In the lab, MgGeO3 (phase not stated) shows a formation enthalpy of -1208.3 kJ/mol (298 K). With WC, we obtain for post-perovskite magnesium metagermanate (remark: doubtful: it includes the strain energy of another functional's geometry) an energy of formation of -2.08 eV per atom.
Calculations on Y3LuB4 (Cm, monoclinic) with r2SCAN+D3(BJ) yield a volume of 17.7 Å³ per atom.
With r2SCANh+SOC, we obtain for Mg3Zn4O7 (R3m, rhombohedral) a calculated band gap of 2.64 eV.
Calculations on TaNb3BiN3 (Cm, monoclinic) with optB88-vdW yield a density of states within about 0.2 eV of the Fermi level of 0.353 states/eV per atom.